{"compound": "amorphous InGaZnO_x (In/Ga/Zn molar ratio 5/1/3)", "system": "O atom (bonded to 2 In and 2 Zn; 3.43 Å from the defect) at interstitial H (charge -1; as a hydroxyl; nearest metals Zn at 2.7 Å, In at 2.8 Å, In at 2.8 Å, In at 2.8 Å and Zn at 2.9 Å)", "method": "r2SCAN meta-GGA", "remark": "such values missed their lab check; a learned potential made the glass; it may ionize in a larger cell; metals trap two of the electrons, and in HSE06 such forms are almost never as stable as charge +1; includes a lasting rearrangement of the glass; the sign means little, as η is near 1", "nuclear quadrupole coupling constant C_Q of ¹⁷O [MHz]": -2.04, "electric field gradient asymmetry parameter": 0.96}
{"compound": "Ca-doped wurtzite ZnO with Ca on 33.3% of cation sites", "system": "stress-free, one quasi-random Zn32Ca16O48 cell", "method": "r2SCAN meta-GGA", "remark": "the same calculation in r2SCAN+rVV10 missed its lab check", "high-frequency relative permittivity ε_∞ perpendicular to c": 3.80, "ε_∞,∥": 3.79}
{"compound": "cubic C", "space_group": "Fd-3m", "system": "substitutional Be, charge -2", "method": "GGA-PBEsol", "remark": "from a small supercell, whose images affect the defect strongly", "Be self-force constant (same in all directions) [eV/Å²]": 31.5}
{"compound": "SiMe3(NMe2) adsorbed on amorphous SiO2 with 4.1 F per nm²", "system": "coverage 0.69 per nm², intact", "method": "ωB97M-V//r2SCAN+rVV10", "remark": "not checked against measurements; one small patch, and a learned potential made the glass; the surface is metastable, as it has a lower form", "binding energy to the surface (negative if bound) [eV]": -0.72}
{"compound": "reaction C2H6* → 2 CH3* on Si/Ti-terminated C54-TiSi2(131) (axes a < b < c)", "method": "rev-vdW-DF2", "remark": "this method missed its lab check", "transition-state energy relative to the adsorbed reactant [eV]": 2.15, "transition-state level on the energy profile, with the gas-phase reactant as zero [eV]": 1.56}
{"compound": "transition state of the gas-phase ligand exchange HfI4 + SiH3N(CH3)2 → Hf(N(CH3)2)I3 + SiH3I", "system": "singlet path", "method": "ωB97X-D3(BJ)", "imaginary frequency magnitude [cm⁻¹]": 106, "Hirshfeld partial charge summed over the first reactant's atoms [e]": 0.03}
{"compound": "the reaction CH2CNCH* → CH2CNC* + H* on Al-terminated RuAl(100)", "method": "r2SCAN+rVV10//rev-vdW-DF2", "remark": "the same calculation in rev-vdW-DF2 missed its lab check; the program warned about an electronic state; the barrier may be far too high, as the path may not begin at the reactant's lowest pose", "transition-state energy relative to the adsorbed reactant [eV]": 1.50}
{"compound": "InGaZnO4 (amorphous)", "system": "In atom (bonded to 5 O; to 6 O without the defect; 3.30 Å from the defect) at interstitial H (charge -1; as H on metal; nearest metals In at 1.8 Å, In at 2.0 Å, Ga at 2.7 Å, Zn at 2.7 Å and Zn at 3.0 Å)", "method": "r2SCAN meta-GGA", "remark": "such values missed their lab check, which had only other elements; a learned potential made the glass; usually not the lowest form at this charge; includes a lasting rearrangement of the glass", "quadrupole coupling constant C_Q of ¹¹⁵In [MHz]": -219, "electric field gradient asymmetry parameter": 0.69}
{"compound": "aqueous-phase hydrolysis of the Si-O linkage by water in the Si(OH)3-OSiF3 cluster representing SiO2", "system": "3 further explicit waters, in pure water, associative path", "method": "r2SCAN-D4/SMD//B3LYP-D4", "remark": "this method missed its lab check", "ΔG of the reactant complex vs. separated reactants (25 °C) [kJ mol⁻¹]": 2.3, "free energy of the Si–O bond-forming transition state TS1 relative to the isolated reactants at 25 °C [kJ mol⁻¹]": 39.0, "relative Gibbs energy of intermediate 1 (adduct, 25 °C, separated reactants = 0) [kJ mol⁻¹]": 26.4, "relative Gibbs energy of the adduct INT2 (25 °C, separated reactants as zero) [kJ mol⁻¹]": 41.3, "Gibbs free energy of TS3 (Si-O bond cleavage) relative to the separated reactants at 25 °C [kJ mol⁻¹]": 64.8, "G(product complex) − G(separated reactants) at 25 °C [kJ mol⁻¹]": 13.5}
{"compound": "amorphous Al2O3 film surface with an areal OH density of 7.2/nm²", "system": "MoCl5 adsorbed on a full inhibitor layer of phenol (bound by phenol + OH* → C6H5O* + H2O; 3.6 per nm²), 1.11 nm² cell, gas at 10 Pa", "method": "transition-state theory on HSE06-D3(BJ)//r2SCAN+rVV10", "remark": "not checked against measurements; one patch of a glass that a learned potential made; the slab has a lower form; with estimated vibrations", "log10 θ_mol,eq (fractional, non-reactive) at 400 °C": -7.8}
{"compound": "TiO2 in the anatase structure with Ti-site substitution of 6 Sn per 8 f.u.", "system": "one quasi-random cell, stress-free, space group C2/m", "method": "r2SCAN+rVV10", "remark": "not checked against measurements", "average bond length at the Ti sites [Å]": 1.969, "effective number of nearest neighbors around Ti": 6, "average bond length at the Sn sites [Å]": 2.052, "effective number of nearest neighbors around Sn": 6}
{"compound": "Ru(0001) with one hcp-bound O atom per four top-layer Ru atoms (2×2 periodicity)", "system": "surface O atom (bonded to Ru, and to P of the adsorbate; 0.9 Å above the adsorbate-free surface's top heavy atom) beside reacted PCl3 (split into ClP (on O and Ru) and 2 × Cl (on Ru)), coverage 0.99 per nm²", "method": "PBEsol ΔSCF on r2SCAN+rVV10 geometries", "remark": "its lab check passed, but had no case like this; other products may be lower", "binding energy E_b of the oxygen 1s level with respect to the Fermi energy after calibration to one experimental line [eV]": 529.90}
{"compound": "diamond cubic Si", "space_group": "Fd-3m", "system": "interstitial Cr, charge +1, 5 unpaired electrons", "method": "r2SCAN meta-GGA", "Cr–Si distance to the 4 nearest Si neighbors [Å]": 2.47, "force constant k of the Cr–Si stretch (4 nearest Si atoms) [eV/Å²]": 4.9, "Cr–Si distance (5th to 10th nearest Si atoms) [Å]": 2.74, "Cr–Si stretching force constant for the 5th to 10th nearest Si atoms [eV/Å²]": 1.3}
{"compound": "fluorinated (111)-oriented slab of bixbyite Y2O3 with 3.1 × 10¹⁴ fluorine atoms per cm²", "system": "reaction Y(hfac)2* + F* + Hhfac(g) → Y(hfac)3* + HF(g) at a top Y atom (originally bonded to 3 O and 3 F), 1.94 nm² cell", "method": "ωB97M-V//r2SCAN+rVV10", "remark": "not checked against measurements; a state may be metastable", "ligand-uptake reaction energy [eV]": 0.75}
{"compound": "threefold-coordinated (sp²) amorphous BN", "system": "one HCl molecule, at one cell's lowest site, centred 3.25 Å from the nearest atom of the undisturbed glass, closest contact H to N 2.16 Å", "method": "rev-vdW-DF2 on r2SCAN+rVV10 geometries", "remark": "not checked against measurements; the glass is a bond-switching model; for the intact gas, which may also react with the glass", "ΔE_sol (free gas → dissolved state, negative if exothermic) [eV]": -0.64}
{"compound": "β-Si3N4", "space_group": "P63/m", "system": "N monovacancy paired with C at the Si position, charge +3, Cs symmetry, local vibrational mode: the 2nd highest of 2", "method": "r2SCAN meta-GGA", "fraction of the mode's kinetic energy localized on the defect's C atom": 0.61, "fraction of the mode's kinetic energy on an N atom 1.40 Å from the defect's C (larger fraction of 2 such atoms)": 0.11, "proportion of the vibrational mode's kinetic energy carried by an N neighbour 1.40 Å away from the C of the defect (lesser share of 2 such neighbours)": 0.10, "squared amplitude of the normalised mass-weighted eigenvector on one N atom at a distance of 1.38 Å from the defect C": 0.04, "vibration angle of the defect's C atom with respect to the c-axis [deg]": 1}
{"compound": "Si(001)-(2×1):H", "system": "reaction SnH4(g) + H* → SnH3* + H2(g) (exchange with a surface group; the two bonds swap partners) at a surface Ge atom next to Ge, 2.36 nm² cell", "method": "transition-state theory on HSE06-D3(BJ)//r2SCAN+rVV10", "remark": "not checked against measurements", "log10 of the gas-surface reaction rate in s⁻¹ per free site at a reactant gas pressure of 1 Torr and 400 °C": -8.4, "log10 of the gas-surface reaction rate in s⁻¹ per free site at a reactant gas pressure of 1 Torr and 600 °C": -5.7, "log10 of the gas-surface reaction rate in s⁻¹ per free site at a reactant gas pressure of 1 Torr and 800 °C": -4.0, "log10 of the gas-surface reaction rate in s⁻¹ per free site at a reactant gas pressure of 1 Torr and 1000 °C": -2.8, "base-10 logarithm of the rate constant (s⁻¹) at 400 °C, with the adsorbed state as the initial state": -1.2, "base-10 logarithm of the rate constant (s⁻¹) at 600 °C, with the adsorbed state as the initial state": 1.9}
{"compound": "amorphous WO3 with 4.1 OH per nm² (a model of tungsten's native oxide)", "system": "reaction MoO2Br2 → MoO2Br* + Br*, 1.46 nm² cell", "method": "r2SCAN+rVV10", "remark": "not checked against measurements; a structure isn't fully relaxed; one patch of a glass that a learned potential made", "energy of the adsorbed products relative to the separated reactants [eV]": -0.57}
{"compound": "cubic rocksalt (B1) ZnO with 8.33% beryllium substitution on the cation sublattice", "system": "stress-free, one quasi-random Zn44Be4O48 cell", "method": "DFT-LDA", "remark": "the same calculation in r2SCAN+rVV10 missed its lab check", "E − E_wz [meV per formula unit]": 279.0}
{"compound": "clean molybdenum (110) surface", "system": "reaction [C5H7O2]* + Ru(tmm)(CO)3 → [C5H7O2]Ru(tmm)(CO)2* + CO (Ru(tmm)(CO)3 = tricarbonyl(trimethylenemethane)ruthenium) at a full inhibitor layer of acetylacetone (enol) (bound by Hacac → C5H7O2* + ½ H2; 3.3 per nm²), 1.54 nm² cell", "method": "r2SCAN+rVV10", "remark": "an unconfirmed saddle", "Bader charge on the reacting O atom in the transition state [e]": -1.22, "Bader charge on the reacting Ru atom in the transition state [e]": 0.89, "Bader charge on the reacting C atom in the transition state [e]": 1.11}
{"compound": "an extra Mo atom in amorphous W2N", "system": "relaxed from the largest voids, mean over sites", "method": "r2SCAN meta-GGA", "remark": "a learned potential made the glass", "q_Bader(Mo) at the lowest-barrier saddle point [e]": 1.10, "Bader volume of Mo at the saddle point of the lowest-barrier hop [Å3]": 13.9, "magnetic moment of Mo at the easiest hop's saddle [μ_B]": 0.0, "distance from Mo to its nearest atom at the easiest hop's saddle [Å]": 2.00}
{"compound": "clean tungsten (110) surface", "system": "reaction MoCl5 → MoCl4* + Cl* at a full inhibitor layer of thiophene (bound by thiophene → C4H4S*; 2.7 per nm²), less one molecule per cell,, 1.48 nm² cell", "method": "r2SCAN+rVV10", "length of the reacting Mo–Cl bond in the transition-state structure [Å]": 3.10, "length of the reacting Mo–W bond in the transition-state structure [Å]": 3.26, "length of the reacting Cl–W bond in the transition-state structure [Å]": 3.01}
{"compound": "amorphous InGaZnO_x (In/Ga/Zn molar ratio 1/2/1)", "system": "In atom (bonded to 6 O; 2.85 Å from the defect) at interstitial H (charge -1; as H on metal; nearest metals Zn at 1.6 Å, In at 1.9 Å, Ga at 2.8 Å, In at 2.9 Å and In at 2.9 Å)", "method": "HSE06 on r2SCAN geometries", "remark": "such values missed their lab check, which had only other elements; a learned potential made the glass; usually not the lowest form at this charge", "quadrupole coupling constant C_Q of ¹¹⁵In [MHz]": 156}
{"compound": "gaseous RuF4", "system": "name: ruthenium tetrafluoride", "method": "PBE0-D3(BJ)//ωB97X-D3(BJ)", "remark": "not checked against measurements", "vertical ionisation energy (VIE) [eV]": 12.56, "E(neutral) − E(anion) with both at the neutral equilibrium geometry [eV]": 3.88, "adiabatic electron affinity (AEA) [eV]": 4.25, "vertical photodetachment energy of the anion [eV]": 4.41}